Simulation summary

## In₃AlAs₃Sb (space group R3m)
GGA-PBEsol results
formation energy: -0.2 eV/atom

## GaAlAsSb (space group I2₁2₁2₁)
GGA-PBEsol results
formation energy: -0.2 eV/atom

## AuInSSe (space group I2₁2₁2₁)
GGA-PBE results
formation energy: -0.3 eV/atom

## TaZrTi2O8 (space group Cmm2)
r²SCAN results
remark: doubtful: it includes the strain energy of another functional's geometry
formation energy: -3.4 eV/atom

## Zr₁₀AlGaPb₆ (space group P3̄1m)
r²SCAN results
formation energy: -0.5 eV/atom

## CrTaNbC3 (space group P3m1)
MS2 results
remark: doubtful: it includes the strain energy of another functional's geometry
formation energy: -0.3 eV/atom

## Mn₂RuPtAs₂ (space group Pmn2₁)
r²SCAN results
remark: doubtful: it includes the strain energy of another functional's geometry
formation energy: -0.3 eV/atom

## MnFe3Ni12 (space group P4/mmm)
GGA-PBEsol results
formation energy: -0.1 eV/atom

## PbSi₇C₄ (space group P3m1)
LDA results
remark: doubtful: it includes the strain energy of another functional's geometry
formation energy: 0.1 eV/atom

## YSc₂In₂N₅ (space group R3m)
optB88-vdW results
remark: doubtful: it includes the strain energy of another functional's geometry
formation energy: -1.2 eV/atom

## KPt2S3 (space group R-3m)
GGA-PBE results
remark: doubtful: it includes the strain energy of another functional's geometry
formation energy: -0.7 eV/atom

## Sr₂RuNbO₆ (space group P4/mmm)
GGA-PBE results
formation energy: -2.4 eV/atom